Calculated properties

RPBE run on ordered GaP0.5As0.5(110) slab in Pmc21, 10.3-Å-thick slab (remark: doubtful: it includes the strain energy of another functional's geometry) finished: surface formation energy = 0.48 J/m2